Calculated properties

When an ordered monolayer of the sulfonic acid C4H10O3S (R-SO3H → RSO3* + H*, R = butyl, H* on a surface anion) on bare tetragonal SrTiO3(001), TiO2-ended (coverage 4.95 molecules nm⁻², 3 per surface cell) is calculated with optB88-vdW on rev-vdW-DF2 geometries (remark: not checked against measurements), the energy of reaction per attached molecule starting from the unfunctionalised substrate and the gas (negative if downhill) is -2.55 eV.